Calculated properties

We ran r2SCAN+rVV10 on rev-vdW-DF2 geometries on an ordered monolayer of the amine C18H39N (R-NH2 → RNH2*, R = octadecyl) on clean Cu(111) single-crystal surface (packing density 3.64 molecules/nm², 1 per supercell) (remark: this kind of calculation missed its lab check; such changes were mostly too negative) and found that its work function change upon coating is -2.49 eV.